Calculations on Al on Hf's site next to Si on Hf's site in HfZrO4 in Pc (polar orthorhombic phase, Hf and Zr in alternate (001) planes, charge -1) with r²SCAN (remark: such values missed their lab check) yield an initial-state O 1s binding-energy shift from the perfect crystal (one atom 0.8 Å from the defect's centre) of 0.25 eV, an initial-state O 1s binding-energy shift from the perfect crystal (one atom 2.0 Å from the defect's centre) of 0.50 eV, an initial-state O 1s binding-energy shift from the perfect crystal (mean over 2 atoms 2.3 Å from the defect's centre) of -0.34 eV, an initial-state O 1s binding-energy shift from the perfect crystal (one atom 2.6 Å from the defect's centre) of 0.40 eV, an initial-state O 1s binding-energy shift from the perfect crystal (one atom 2.8 Å from the defect's centre, the 3rd highest in value of 3 sorts there) of -0.68 eV and an initial-state O 1s binding-energy shift from the perfect crystal (one atom 2.8 Å from the defect's centre, the 2nd highest in value of 3 sorts there) of -0.26 eV.
Calculations on Ca on Y's site next to Hf on Y's site in cubic Y2O3 in Ia-3 (charge 0, on the Y site with 6 O at 2.25 to 2.33 Å and the Y site with 6 O at 2.28 Å) with r²SCAN (remark: such values missed their lab check) yield an initial-state O 1s binding-energy shift from the perfect crystal (one atom 3.2 Å from the defect's centre) of 0.32 eV, an initial-state O 1s binding-energy shift from the perfect crystal (one atom 3.7 Å from the defect's centre) of 0.31 eV and an initial-state O 1s binding-energy shift from the perfect crystal (mean over 2 atoms 3.9 Å from the defect's centre) of -0.34 eV.
With r²SCAN, we obtain for Y on La's site next to interstitial H in hexagonal La2O3 in P-3m1 (charge +1) (remark: such values missed their lab check) an initial-state O 1s binding-energy shift from the perfect crystal (one atom 3.5 Å from the defect's centre) of 0.07 eV, an initial-state O 1s binding-energy shift from the perfect crystal (one atom 3.8 Å from the defect's centre) of 0.10 eV, an initial-state O 1s binding-energy shift from the perfect crystal (one atom 4.6 Å from the defect's centre) of 0.19 eV, an initial-state O 1s binding-energy shift from the perfect crystal (one atom 5.1 Å from the defect's centre) of 0.18 eV and an initial-state O 1s binding-energy shift from the perfect crystal (one atom 5.5 Å from the defect's centre) of 0.17 eV.
Calculations on the hydrogen-aluminum pair (H(i)–Al(Si)) in zircon-type O4SiZr (charge 0) with r²SCAN (remark: such values missed their lab check) yield an initial-state O 1s binding-energy shift from the perfect crystal (one atom 0.9 Å from the defect's centre) of 1.25 eV, an initial-state O 1s binding-energy shift from the perfect crystal (one atom 1.9 Å from the defect's centre) of -0.65 eV, an initial-state O 1s binding-energy shift from the perfect crystal (one atom 2.1 Å from the defect's centre) of -0.50 eV, an initial-state O 1s binding-energy shift from the perfect crystal (one atom 2.6 Å from the defect's centre, the lower in value of 2 sorts there) of -0.63 eV, an initial-state O 1s binding-energy shift from the perfect crystal (one atom 2.6 Å from the defect's centre, the higher in value of 2 sorts there) of 0.20 eV and an initial-state O 1s binding-energy shift from the perfect crystal (one atom 2.7 Å from the defect's centre) of 0.09 eV.
With r²SCAN, we obtain for Zn on Ga's site next to a vacancy of O in beta-Ga2O3 in C2/m (charge -1, on the O site with 3 Ga at 1.84 to 1.94 Å and the Ga site with 6 O at 1.94 to 2.07 Å) (remark: such values missed their lab check) an initial-state O 1s binding-energy shift from the perfect crystal (mean over 2 atoms 2.3 Å from the defect's centre) of -0.60 eV, an initial-state O 1s binding-energy shift from the perfect crystal (mean over 2 atoms 2.4 Å from the defect's centre) of -0.53 eV, an initial-state O 1s binding-energy shift from the perfect crystal (one atom 2.9 Å from the defect's centre) of -0.17 eV, an initial-state O 1s binding-energy shift from the perfect crystal (one atom 3.0 Å from the defect's centre) of -0.26 eV, an initial-state O 1s binding-energy shift from the perfect crystal (one atom 3.1 Å from the defect's centre, the lower in value of 2 sorts there) of -0.61 eV and an initial-state O 1s binding-energy shift from the perfect crystal (mean over 2 atoms 3.1 Å from the defect's centre, the higher in value of 2 sorts there) of -0.41 eV.
Calculations on In on Hf's site next to S on O's site in monoclinic HfO2 in P21/c (charge +3, on the O site with 4 Hf at 2.14 to 2.25 Å) with r²SCAN (remark: such values missed their lab check) yield an initial-state O 1s binding-energy shift from the perfect crystal (one atom 3.0 Å from the defect's centre) of 1.01 eV, an initial-state O 1s binding-energy shift from the perfect crystal (one atom 3.5 Å from the defect's centre) of 0.73 eV, an initial-state O 1s binding-energy shift from the perfect crystal (one atom 3.6 Å from the defect's centre) of 0.91 eV, an initial-state O 1s binding-energy shift from the perfect crystal (one atom 3.9 Å from the defect's centre) of 0.67 eV, an initial-state O 1s binding-energy shift from the perfect crystal (one atom 4.0 Å from the defect's centre) of 0.86 eV and an initial-state O 1s binding-energy shift from the perfect crystal (one atom 4.7 Å from the defect's centre) of 0.78 eV.
Calculations on Au on Zr's site in monoclinic ZrO2 in P21/c (charge -1) with r²SCAN (remark: such values missed their lab check) yield an initial-state O 1s binding-energy shift from the perfect crystal (one atom 3.0 Å from the defect's centre, the highest in value of 3 sorts there) of -0.07 eV and an initial-state O 1s binding-energy shift from the perfect crystal (one atom 3.1 Å from the defect's centre) of -0.11 eV.
With r²SCAN, we obtain for Y on Ge's site next to a vacancy of O in alpha-quartz GeO2 in P3121 (charge +1) (remark: such values missed their lab check) an initial-state O 1s binding-energy shift from the perfect crystal (one atom 4.0 Å from the defect's centre) of 2.68 eV, an initial-state O 1s binding-energy shift from the perfect crystal (one atom 4.7 Å from the defect's centre) of 0.90 eV, an initial-state Ge 2p binding-energy shift from the perfect crystal (one atom 5.1 Å from the defect's centre) of 1.28 eV, an initial-state Ge 2p binding-energy shift from the perfect crystal (one atom 5.3 Å from the defect's centre) of 1.29 eV and an initial-state O 1s binding-energy shift from the perfect crystal (one atom 6.6 Å from the defect's centre) of 0.96 eV.
Calculations on the silicon-calcium pair (Si(Al)–Ca(La)) in rhombohedral perovskite AlLaO3 (charge 0) with r²SCAN (remark: such values missed their lab check) yield an initial-state O 1s binding-energy shift from the perfect crystal (one atom 3.1 Å from the defect's centre, the higher in value of 2 sorts there) of 0.35 eV, an initial-state O 1s binding-energy shift from the perfect crystal (mean over 2 atoms 3.2 Å from the defect's centre, the lower in value of 2 sorts there) of -0.09 eV, an initial-state O 1s binding-energy shift from the perfect crystal (one atom 3.2 Å from the defect's centre, the higher in value of 2 sorts there) of 0.34 eV, an initial-state O 1s binding-energy shift from the perfect crystal (one atom 3.9 Å from the defect's centre) of -0.19 eV, an initial-state O 1s binding-energy shift from the perfect crystal (one atom 4.1 Å from the defect's centre) of -0.12 eV and an initial-state O 1s binding-energy shift from the perfect crystal (one atom 4.3 Å from the defect's centre) of -0.09 eV.